Computed values

Compound	Case	Theory	Remark	Result
aqueous SiH₃-SnH₃ + HF₂⁻ reaction (Si–Sn cleavage, SiGeSn cluster model)	3 further explicit waters, etchant at 1 mol/L, associative path	ωB97M-V/SMD//B3LYP-D4	this method missed its lab check	ΔE_elec of hydrogen-transfer TS4 relative to infinitely separated reactants -6.3 kJ mol⁻¹; E_elec(PC) rel. to isolated reactants -107.0 kJ mol⁻¹
aqueous-phase scission of the silicon–germanium bond in SiF₃-GeH₃ (a molecular model for SiGe) by the F⁻ ion	3 further explicit waters, etchant at 1 mol/L, associative path	ωB97M-V/SMD//B3LYP-D4	this method missed its lab check	electronic energy of the fourth transition state relative to the separated reactants (2 H transfers) -51.5 kJ/mol; E_elec(PC) rel. to isolated reactants -183.9 kJ mol⁻¹